Simulation summary

alpha-cristobalite silicon(IV) oxide (No. 92), +4.5% shear strain between [001] and [110] | DD-RSH-CAM | theoretical band gap 10.73 eV; vs observed: unstrained SiO2 (quartz, P3121): band gap = 9.3 eV (single crystal, 298 K, indirect)
titanyl fluoride (TiOF2) (No. 15) | PBEsol | average volume per atom 12.6 Å^3/atom
CKN5O2 (No. 9) | HSE06 | theoretical band gap 4.33 eV
Co4Ni3Ru (No. 10) | MACE-MPA-0 (machine-learned potential) | G_VRH 115.6 GPa | Hill-averaged Young's modulus 295.6 GPa | polycrystalline Poisson's ratio ν (Hill average) 0.278 | longitudinal wave speed cL in a polycrystal 6.362 km s⁻¹ | transverse sound velocity vt of the polycrystalline aggregate 3.526 km s⁻¹ | θD from elastic constants 518.9 K